BaNiO2 [Cmcm, No. 63] by r2SCAN+U + SOC → number density of carriers of each sign without doping at 900 K 1.5e+16 per cm³
AgCdAlTe3 [Cm, No. 8] by r2SCAN + SOC (remark: The undoped crystal's own electrons and holes change the coefficient by 10 μV/K or more up to 10¹⁸ per cm³ at 900 K, and the second set's often at heavier doping and lower temperature too. Those values hang on the gap, and on giving electrons and holes the same relaxation time. r2SCAN usually makes a gap too narrow. HSE06 gives these bands a gap of 1.22 eV) → number density of carriers of each sign without doping at 600 K 3.5e+15 per cm³, number density of carriers of each sign without doping at 900 K 1.4e+17 per cm³
Ba2Ca2P2Se [I4/mmm] by r2SCAN + SOC (remark: The undoped crystal's own electrons and holes change the coefficient by 10 μV/K or more up to 10¹⁸ per cm³ at 600 K and up to 10¹⁹ at 900 K, and the second set's often at heavier doping and lower temperature too. Those values, of which some even have their sign reversed, hang on the gap, and on giving electrons and holes the same relaxation time. r2SCAN usually makes a gap too narrow. HSE06 gives these bands a gap of 1.00 eV) → number density of carriers of each sign without doping at 600 K 1e+17 per cm³, number density of carriers of each sign without doping at 900 K 1.8e+18 per cm³
MgTiN2 [Pnma] by r2SCAN + SOC (remark: The undoped crystal's own electrons and holes change the coefficient by 10 μV/K or more up to 10¹⁸ per cm³ at 900 K, and the second set's often at heavier doping and lower temperature too. Those values hang on the gap, and on giving electrons and holes the same relaxation time. r2SCAN usually makes a gap too narrow. HSE06 gives these bands a gap of 1.65 eV) → number density of carriers of each sign without doping at 600 K 6.1e+15 per cm³, number density of carriers of each sign without doping at 900 K 2.3e+17 per cm³
CuGe2P3 [Cc] by r2SCAN + SOC (remark: The undoped crystal's own electrons and holes change the coefficient by 10 μV/K or more up to 10¹⁸ per cm³ at 300 K, up to 10¹⁹ at 600 K and up to 10²⁰ at 900 K, and the second set's often at heavier doping and lower temperature too. Those values, of which some even have their sign reversed, hang on the gap, and on giving electrons and holes the same relaxation time. r2SCAN usually makes a gap too narrow. HSE06 gives these bands a gap of 0.64 eV) → number density of carriers of each sign without doping at 300 K 1.8e+17 per cm³, number density of carriers of each sign without doping at 600 K 3.7e+18 per cm³, number density of carriers of each sign without doping at 900 K 1.5e+19 per cm³
BeSiAsP [Cc, No. 9] by HSE06 + SOC → number density of carriers of each sign without doping at 900 K 2.9e+15 per cm³
MgNb4O10 [P1, No. 1] by r2SCAN + SOC (remark: The undoped crystal's own electrons and holes change the coefficient by 10 μV/K or more up to 10¹⁹ per cm³ at 600 K and up to 10²⁰ at 900 K, and the second set's often at heavier doping and lower temperature too. Those values, of which some even have their sign reversed, hang on the gap, and on giving electrons and holes the same relaxation time. r2SCAN usually makes a gap too narrow. HSE06 gives these bands a gap of 1.26 eV) → number density of carriers of each sign without doping at 300 K 3.7e+15 per cm³, number density of carriers of each sign without doping at 600 K 2.4e+18 per cm³, number density of carriers of each sign without doping at 900 K 2.7e+19 per cm³
ordered BeSn0.5Si0.5P2 [I-4, No. 82] by r2SCAN + SOC → number density of carriers of each sign without doping at 600 K 4.3e+14 per cm³, number density of carriers of each sign without doping at 900 K 4.2e+16 per cm³
α-GeSe [Pnma] by r2SCAN + SOC (remark: The undoped crystal's own electrons and holes change the coefficient by 10 μV/K or more up to 10¹⁸ per cm³ at 900 K, and the second set's often at heavier doping and lower temperature too. Those values hang on the gap, and on giving electrons and holes the same relaxation time. r2SCAN usually makes a gap too narrow. HSE06 gives these bands a gap of 1.34 eV) → number density of carriers of each sign without doping at 600 K 3.6e+15 per cm³, number density of carriers of each sign without doping at 900 K 2.3e+17 per cm³
Li2CeP2 [P-3m1, No. 164] by HSE06 + SOC (remark: The electrons are so heavy that they may hop rather than move in bands, which the calculation assumes) → number density of carriers of each sign without doping at 900 K 2.7e+17 per cm³
ordered GeSe0.25S0.75 [P-1, No. 2] by r2SCAN + SOC (remark: The undoped crystal's own electrons and holes change the coefficient by 10 μV/K or more up to 10¹⁸ per cm³ at 900 K, and the second set's often at heavier doping and lower temperature too. Those values hang on the gap, and on giving electrons and holes the same relaxation time. r2SCAN usually makes a gap too narrow. HSE06 gives these bands a gap of 1.60 eV) → number density of carriers of each sign without doping at 600 K 5.4e+14 per cm³, number density of carriers of each sign without doping at 900 K 7e+16 per cm³
AgScS2 [P-3m1, No. 164] by HSE06 + SOC → number density of carriers of each sign without doping at 900 K 9.5e+14 per cm³
Ba2AuSb [Fm-3m, No. 225] by HSE06 + SOC → number density of carriers of each sign without doping at 600 K 1.6e+16 per cm³, number density of carriers of each sign without doping at 900 K 5.9e+17 per cm³
hexagonal Li3P [P63/mmc] by HSE06 + SOC → number density of carriers of each sign without doping at 900 K 2.7e+16 per cm³
RhAs3 [Im-3] by r2SCAN + SOC (remark: The undoped crystal's own electrons and holes change the coefficient by 10 μV/K or more up to 10¹⁸ per cm³ at 300 K, up to 10¹⁹ at 600 K and up to 10¹⁹ at 900 K, and the second set's often at heavier doping and lower temperature too. Those values hang on the gap, and on giving electrons and holes the same relaxation time. r2SCAN can close a real gap. HSE06 gives these bands a gap of 0.04 eV) → number density of carriers of each sign without doping at 300 K 3.6e+18 per cm³, number density of carriers of each sign without doping at 600 K 1.6e+19 per cm³, number density of carriers of each sign without doping at 900 K 3.7e+19 per cm³
hexagonal copper monosulfide by HSE06 + SOC → number density of carriers of each sign without doping at 300 K 6.9e+21 per cm³, number density of carriers of each sign without doping at 600 K 6.9e+21 per cm³, number density of carriers of each sign without doping at 900 K 6.9e+21 per cm³